Simulation summary

We ran r2SCAN molecular dynamics on one impact of a neutral 50 eV Ar atom on clean (110)-oriented tungsten surface (impinging along the normal, 0.1 Å off the middle of the widest gap between top atoms, lateral distances 1.57 Å and 1.73 Å to two W atoms at the top, 0 K slab, when the force on the projectile peaks) (remark: one trajectory, not a mean) and found that its force on the projectile is 79.6 eV/Å, its distance from the projectile to the nearest W atom is 1.48 Å, its depth of the projectile (below the host's highest atom, negative above it) is 0.83 Å and its kinetic energy of the projectile is 2.74 eV.
When one impact of a neutral 25 eV Kr atom on amorphous SiO2 with 4.1 nm⁻² Si-CH3 (incident along the normal, aimed at a point 0.1 Å from the highest Si atom, on a line that passes 1.28 Å from H 1.7 Å above the top and 1.40 Å from C 0.8 Å above the top, slab at 0 K, at the moment of the greatest force on the projectile) is calculated with r2SCAN molecular dynamics (remark: one trajectory, not a mean; a learned potential made the glass), the force on the projectile is 25.3 eV/Å, the distance from the projectile to the nearest Si atom is 1.80 Å and the depth of the projectile (below the host's highest atom, negative above it) is -1.14 Å.
When one impact of a neutral 5 eV H atom on bare MgO(100) slab (incident along the normal, on a line that passes 1.09 Å from O at the top and 1.11 Å from Mg at the top, slab at 0 K, at the moment of the greatest force on the projectile) is calculated with r2SCAN molecular dynamics (remark: one trajectory, not a mean), the force on the projectile is 16.5 eV/Å, the distance from the projectile to the nearest O atom is 0.78 Å and the depth of the projectile (below the host's highest atom, negative above it) is -0.12 Å.
We ran r2SCAN molecular dynamics on one impact of a neutral 25 eV Ar atom on β-Si3N4(0001) with 6.0 NH2 and 6.0 NH per nm², after 4.0 exchanges per nm² of NH2 for Cl (incident along the normal, on a line that passes 1.45 Å from Cl 0.3 Å above the top and 1.65 Å from H 0.8 Å below the top, slab at 0 K, at the moment of the greatest force on the projectile) (remark: one trajectory, not a mean) and found that its force on the projectile is 17.2 eV/Å, its distance from the projectile to the nearest H atom is 1.84 Å, its depth of the projectile (below the host's highest atom, negative above it) is -0.10 Å and its kinetic energy of the projectile is 7.23 eV.
We ran r2SCAN molecular dynamics on one impact of a neutral 5 eV H atom on single layer of WSe2 (incidence along the surface normal, lateral distance 0.51 Å to an Se at the top and 1.48 Å to a W 1.7 Å below the top, slab temperature 0 K, at peak projectile force) (remark: one trajectory, not a mean) and found that its force on the projectile is 22.6 eV/Å, its distance from the projectile to the nearest Se atom is 1.08 Å, its depth of the projectile (below the host's highest atom, negative above it) is -0.90 Å and its kinetic energy of the projectile is 1.39 eV.
When one impact of a neutral 15 eV Ar atom on bare amorphous InGaZnO4 (incident along the normal, aimed at a point 0.1 Å from the highest In atom, on a line that passes 1.69 Å from O at the top and 0.10 Å from In 1.2 Å below the top, slab at 0 K, at the moment of the greatest force on the projectile) is calculated with r2SCAN molecular dynamics (remark: one trajectory, not a mean; a learned potential made the glass), the force on the projectile is 36.3 eV/Å, the distance from the projectile to the nearest In atom is 1.73 Å, the depth of the projectile (below the host's highest atom, negative above it) is -0.47 Å and the kinetic energy of the projectile is 1.88 eV.
When one impact of a neutral 25 eV Cl atom on freestanding monolayer h-BN (incident along the normal, on a line that passes 0.71 Å from B at the top and 0.73 Å from N at the top, slab at 0 K, at the moment of the greatest force on the projectile) is calculated with r2SCAN molecular dynamics (remark: one trajectory, not a mean), the force on the projectile is 35.5 eV/Å, the distance from the projectile to the nearest B atom is 1.38 Å, the depth of the projectile (below the host's highest atom, negative above it) is -1.08 Å and the kinetic energy of the projectile is 8.75 eV.